{"formula": "HgMg2TeSSe", "sg": "Pm", "xc": "AM05", "remark": "doubtful: it includes the strain energy of another functional's geometry", "HgMg2S2Se–HgMg2Te2Se mixing energy (P3m1 endmembers as reference) [meV per atom]": 13.77}